Calculated properties

formula  symmetry  system  method  remark  result
C<sub>4</sub>H<sub>10</sub>N<sub>4</sub>S<sub>2</sub>  P-1  under 4 GPa pressure  r²SCAN+D3(BJ)-ATM  doubtful  hole eff. mass (directional harmonic avg.) 1.947 m₀
Zn<sub>4</sub>Te<sub>2</sub>SSe  Cm  -  WC  -  hole eff. mass (directional harmonic avg.) 0.250 m₀
Ga<sub>4</sub>Al<sub>3</sub>N<sub>7</sub>  R3m  -  r2SCAN  -  hole eff. mass (directional harmonic avg.) 0.763 m₀
Mg<sub>2</sub>Pb<sub>5</sub>S<sub>5</sub>Se<sub>2</sub>  Cm  uniaxial [010] strain of -3%  r2SCAN  -  hole eff. mass (directional harmonic avg.) 0.296 m₀; energy difference ΔE with respect to the unstrained lattice 4.940 meV atom⁻¹; σ (uniaxial, tension positive) -2.099 GPa
LiNbO3-type ZnSnO3  R3c  +1.5% biaxial strain in the (11-20) plane  r2SCAN  -  hole eff. mass (directional harmonic avg.) 2.152 m₀; energy difference ΔE with respect to the unstrained lattice 4.494 meV atom⁻¹; average of the two in-plane principal stresses (tension taken as positive) 4.398 GPa
SrPbW<sub>2</sub>Se<sub>8</sub>  I-4  -  AK13  -  hole eff. mass (directional harmonic avg.) 1.287 m₀
ordered Ge<sub>0.5</sub>Si<sub>0.5</sub>O<sub>2</sub>  P-42<sub>1</sub>m  biaxial ε<sub>∥</sub> = -0.8%, (001) plane  r2SCAN  -  hole eff. mass (directional harmonic avg.) 1.260 m₀; energy difference ΔE with respect to the unstrained lattice 1.900 meV atom⁻¹; average of the two in-plane principal stresses (tension taken as positive) -3.990 GPa
CdZn<sub>5</sub>S<sub>5</sub>Se  P3m1  -  PBEsol  -  hole eff. mass (directional harmonic avg.) 0.397 m₀; isotropic shear modulus μ (Hill approximation) 28.79 GPa; Young's modulus (Voigt–Reuss–Hill average) 76.18 GPa; elastic stiffness c11 110.2 GPa; elastic stiffness c12 54.13 GPa